Computed values

| compound | space group | functional | E_mix (ref. Cd₄SSe₃ and Hg₄SSe₃, both Pm) [meV per atom] |
|---|---|---|---|
| CdHg₃SSe₃ | Pm | r2SCAN+rVV10 | 3.029 |